{"compound": "a-SiO₂/a-HfO₂ interface with CeO_x interlayer", "method": "r2SCAN", "remark": "a learned potential made the glass", "additional thickness [Å]": 2.98, "ΔE per cation vs. crystalline oxide [eV]": 0.513}
{"compound": "amorphous SiO2/HfO2 with an oxide layer of 75% Gd and 25% Nd", "method": "r2SCAN", "remark": "a learned potential made the glass", "additional thickness [Å]": 2.67, "ΔE per cation vs. crystalline oxide [eV]": -0.198}
{"compound": "a-SiO₂/a-HfO₂ interface with HoO_x interlayer", "method": "r2SCAN", "remark": "a learned potential made the glass", "additional thickness [Å]": 2.47, "ΔE per cation vs. crystalline oxide [eV]": -0.033}
{"compound": "amorphous SiO₂/HfO₂ stack with an oxide layer whose cations are 50% tantalum and 50% yttrium", "method": "r2SCAN", "remark": "a learned potential made the glass", "additional thickness [Å]": 2.94, "ΔE per cation vs. crystalline oxide [eV]": -0.049}
{"compound": "a-SiO₂/a-HfO₂ interface with UO_x interlayer", "method": "r2SCAN", "remark": "a learned potential made the glass", "additional thickness [Å]": 4.17, "ΔE per cation vs. crystalline oxide [eV]": 0.264}
{"compound": "amorphous SiO₂/HfO₂ stack with an oxide layer whose cations are 50% germanium and 50% vanadium", "method": "r2SCAN", "remark": "a learned potential made the glass", "additional thickness [Å]": 3.21, "ΔE per cation vs. crystalline oxide [eV]": 0.047}